We ran RPBE-D3(0) on r2SCAN+rVV10 geometries on one H2O molecule on free-standing pristine monolayer InSe (remark: r2SCAN+rVV10 missed its lab check on the few such cases measured) and found that its physical adsorption energy (negative = energetically favorable) is -0.130 eV.

We ran HSE06-D3(BJ) on r2SCAN+rVV10 geometries on one CH4 molecule on free-standing monolayer h-BN with a triangular nine-atom hole (six B and three N) whose 9 rim atoms each carry one H (remark: r2SCAN+rVV10 missed its lab check on the few such cases measured) and found that its physical adsorption energy (negative = energetically favorable) is -0.182 eV.

We ran rev-vdW-DF2//r2SCAN+rVV10 on AlCl3/GaN(10-10)-(OH,H) with one OH on every top Ga and one H on every top N (molecular adsorption, coverage 1.01 nm⁻²) (remark: not checked against measurements; at best metastable, as a reacted form is lower in r2SCAN+rVV10) and found that its adsorption energy E_ads, with ½ E(Al2Cl6) as the adsorbate reference is -1.51 eV.

When AlMe2Cl adsorbed on fluorinated monoclinic HfO2(001), with 7.6 bridging F per nm² (molecular adsorption, coverage 0.95 nm⁻²) is calculated with ωB97M-V//r2SCAN+rVV10 (remark: not checked against measurements; one of several forms of this termination; the surface is metastable, as it has a lower form), the adsorption energy relative to half a free dimethylaluminum chloride molecule, [AlMe2Cl]2 is -1.51 eV.

When BH3 adsorbed on amorphous SiO2 with 4.1 OH per nm² (coverage 0.69 per nm², intact) is calculated with rev-vdW-DF2//r2SCAN+rVV10 (remark: the same calculation in r2SCAN+rVV10 missed its lab check; one small patch, and a learned potential made the glass; the surface is metastable, as it has a lower form; at best metastable, as a reacted form is lower in r2SCAN+rVV10), the adsorption energy E_ads, with ½ E(B2H6) as the adsorbate reference is 0.08 eV.

When the reaction GaCH3(g) → GaCH3* (adsorption of a growth species) on clean GaAs(111)B(2×2) slab (surface cell area 1.66 nm²) is calculated with RPBE//r2SCAN+rVV10 (remark: not checked against measurements; a bond of the slab itself opens), the energy of the adsorbed system relative to the separated surface and adsorbate is -1.09 eV.

When AlCl3 on Si(100)-(2×1) with each dimer atom capped by a single Cl (molecular adsorption, coverage 0.85 nm⁻²) is calculated with RPBE-D3//r2SCAN+rVV10 (remark: not checked against measurements), the adsorption energy E_ads, with ½ E(Al2Cl6) as the adsorbate reference is 0.23 eV.

When AlMe2Cl adsorbed on Ge(100)-(2×1), with one OH and one H on each dimer, and every OH on the same side of the row (molecular adsorption, coverage 0.78 nm⁻²) is calculated with ωB97M-V//r2SCAN+rVV10 (remark: not checked against measurements), the adsorption energy relative to half a free dimethylaluminum chloride molecule, [AlMe2Cl]2 is -1.26 eV.

We ran RPBE on rescaled rev-vdW-DF2 geometries on H adsorbed on Si-terminated CoSi2(111) (H coverage 2.0 atoms/nm², lowest-energy site) (remark: the same calculation in rev-vdW-DF2 missed its lab check on pure metals; the thin clean slab is slightly more stable with its upper planes slid) and found that its ΔE_H = E(H*) − E(*) − ½ E(H2, gas) is -0.25 eV.

We ran HSE06-D3(BJ) on r2SCAN+rVV10 geometries on a single He atom on free-standing nanoporous graphene (one hexagon of six C atoms removed, 6 pore-edge atoms substituted by N) (remark: r2SCAN+rVV10 missed its lab check on the few such cases measured) and found that its physical adsorption energy (negative = energetically favorable) is -0.030 eV.

We ran r2SCAN+rVV10 on AlCl3 on 4H-SiC(0001) terminated by one H atom per surface Si atom (molecular adsorption, coverage 1.02 nm⁻²) (remark: not checked against measurements) and found that its adsorption energy E_ads, with ½ E(Al2Cl6) as the adsorbate reference is 0.26 eV.

We ran ωB97M-V//r2SCAN+rVV10 on the reaction GaCl(g) → GaCl* (adsorption of a growth species) on clean AlN (10-10) (surface cell area 1.23 nm²) (remark: not checked against measurements) and found that its energy of the adsorbed system relative to the separated surface and adsorbate is -2.68 eV.

We ran RPBE on rescaled rev-vdW-DF2 geometries on the nitrogen atom adsorbed on the (110) surface of molybdenum (N coverage 1.8 atoms/nm², lowest-energy site) (remark: the same calculation in rev-vdW-DF2 missed its lab check on pure metals) and found that its N adsorbate formation energy relative to NH3(g) less 3/2 H2(g) (negative means exothermic) is -0.62 eV.

When atomic F on the Cu(111) surface (2.0 F atoms/nm², most stable site) is calculated with BEEF-vdW on rescaled rev-vdW-DF2 geometries (remark: the same calculation in rev-vdW-DF2 missed its lab check on pure metals), the adsorption energy (F taken from gaseous HF minus ½ H2, negative if exothermic) is -0.29 eV.

When free-standing porous graphene (one hexagon of six atoms removed, all 6 edge atoms singly H-terminated) with one Cl2 molecule on it is calculated with RPBE-D3(0) on r2SCAN+rVV10 geometries (remark: r2SCAN+rVV10 missed its lab check on the few such cases measured; the molecule can also react with the sheet), the physical adsorption energy (negative = energetically favorable) is -0.310 eV.

We ran BEEF-vdW on rescaled rev-vdW-DF2 geometries on the H adatom on the mixed Ni/Si-terminated NiSi(010) surface (axes b < a < c, 1.7 H atoms/nm², most stable site) (remark: the same calculation in rev-vdW-DF2 missed its lab check on pure metals) and found that its ΔE_H = E(H*) − E(*) − ½ E(H2, gas) is -0.36 eV.

When AlMe3 adsorbed on bare amorphous Al2O3 (molecular adsorption, coverage 0.90 nm⁻²) is calculated with RPBE-D3//r2SCAN+rVV10 (remark: not checked against measurements; one small patch, and a learned potential made the glass; at best metastable, as a reacted form is lower in r2SCAN+rVV10), the Ead with ½ E(Al2Me6) as the gas-phase reference is -1.84 eV.

We ran HSE06-D3//r2SCAN+rVV10 on BH3 precursor or gas species adsorbed on hydroxylated anatase TiO2(001), terminal OH site density 4.7/nm² (molecular adsorption, coverage 0.78 nm⁻²) (remark: not checked against measurements; the real surface's reconstruction is left out; at best metastable, as a reacted form is lower in r2SCAN+rVV10) and found that its adsorption energy E_ads, with ½ E(B2H6) as the adsorbate reference is -0.25 eV.

We ran HSE06-D3(BJ)//r2SCAN+rVV10 on the reaction InCH3(g) → InCH3* (adsorption of a growth species) on H-covered GaP(001)-2×2 (one H on each dimer, 1.18 nm² cell) (remark: not checked against measurements) and found that its adsorption energy (negative if bound) is -0.93 eV.

We ran rev-vdW-DF2 on AlMe2Cl adsorbed on Ru(0001), with a full layer of H in fcc hollows (molecular adsorption, coverage 0.99 nm⁻²) (remark: not checked against measurements) and found that its adsorption energy relative to half a free dimethylaluminum chloride molecule, [AlMe2Cl]2 is 0.14 eV.

When atomic P on the Al-terminated RuAl(100) surface (1.4 P atoms/nm², most stable site) is calculated with r2SCAN+rVV10 on rescaled rev-vdW-DF2 geometries (remark: the same calculation in rev-vdW-DF2 missed its lab check on pure metals), the P adsorbate formation energy relative to PH3(g) less 3/2 H2(g) (negative means exothermic) is -1.39 eV.

We ran RPBE-D3(0) on r2SCAN+rVV10 geometries on one Ar atom on free-standing monolayer h-BN with a divacancy (remark: r2SCAN+rVV10 missed its lab check on the few such cases measured) and found that its physical adsorption energy (negative = energetically favorable) is -0.074 eV.

When AlMe3 adsorbed on hydroxylated tetragonal SrTiO3(001), SrO-ended, with 3.3 OH that bridge two Sr and 3.3 lattice OH per nm² (molecular adsorption, coverage 0.83 nm⁻²) is calculated with HSE06-D3//r2SCAN+rVV10 (remark: not checked against measurements; the real surface's reconstruction is left out; the surface is metastable, as it has a lower form; a bond of the surface opens), the Ead with ½ E(Al2Me6) as the gas-phase reference is -2.21 eV.

We ran RPBE on rescaled rev-vdW-DF2 geometries on atomic C on the Ta(110) surface (1.6 C atoms/nm², most stable site) (remark: the same calculation in rev-vdW-DF2 missed its lab check on pure metals) and found that its C adsorption energy relative to gas-phase CH4 − 2 H2 (negative = exothermic) is 0.30 eV.